Computed values

| crystal | system | functional | remark | mean ICOHP of the intact back bonds to Sr, Ti before the modification (surface O bonded to 1 H of the added atoms) [eV] | mean ICOHP of the intact back bonds to Sr, Ti after the modification (surface O bonded to 1 H of the added atoms) [eV] |
|---|---|---|---|---|---|
| HBr-covered tetragonal SrTiO3(001), SrO-terminated, at 0.8 HBr per nm², starting from the bare surface | 1.21 nm² surface cell | r2SCAN+rVV10 | from a provisional projection | -2.29 | -1.36 |